Calculated properties

Calculations on a surface Zn atom (bonded to 4 O; 1.3 Å below the adsorbate-free surface's top heavy atom; Zn-O 1.98 to 2.10 Å) beside the adsorbed product of the step OH* + AcOH → OAc* + H2O on hydroxylated (0001) surface of wurtzite ZnO with 5.6 bridging OH groups per nm² (coverage 0.92 per nm²) with r²SCAN ΔSCF on r²SCAN+rVV10 geometries (remark: the slab has an unscreened polarization field; the slab's own field lowers the top's lines by roughly 0.2 eV against the substrate's; its calibration, in a metal, may not carry over; the product may have lower forms) yield a core-level Zn 2p3/2 binding energy (from the vacuum level of the adsorbate-free surface, calibrated to one measured line) of 1024.82 eV.